Computed values

Compound, Space group, Functional, Result
GeAs4Se8, F-43m, "HSE06, with r2SCAN's spin-orbit correction", theoretical photodiode band gap 0.86 eV
LaGaN2, P3121, "MPB, on r2SCAN with the gap of HSE06", minimum center-to-center spacing of two waveguides at a wavelength of 532 nm 579 nm
ScHfTe3, P3m1, DFT (r2SCAN), bulk modulus B0 24 GPa
TiNb2SbTe6, Fmm2, r2SCAN+rVV10, cell volume per atom 23.9 Å3/atom
KBa2CrO4(PO4), R3m, hybrid DFT (HSE06), theoretical energy gap 3.69 eV
Sn2As3P, Cm, hybrid DFT (HSE06), theoretical energy gap 1.43 eV
Nb4VBeZn2, I4/mcm, DFT (r2SCAN), max. atomic moment 1.24 μB; magnetic polarization J 0.00 T; magnitude of the spin polarisation P at the Fermi energy 0.00 %; energy of the lowest non-ferromagnetic order relative to the ferromagnetic state -59 meV per magnetic atom
BaIr2P2, I4/mmm, DFT (r2SCAN), formation energy from the elements -0.98 eV atom⁻¹